Calculated properties

Within PBEsol on HSE06 geometries, Sn-site Nb next to a Sn monovacancy in cassiterite (tin dioxide) (charge -2, spin 1/2, about C1 symmetry, nucleus: Sn with 6 O at 2.02 to 2.07 Å, 2.06 Å from the atom with the most spin) (remark: the isotropic part lacks core polarization) is found to have an isotropic component of the tin-119 hyperfine tensor of 256 MHz and a ¹¹⁹Sn dipolar hyperfine coupling T (A∥ = a_iso + 2T) of 3.70 MHz.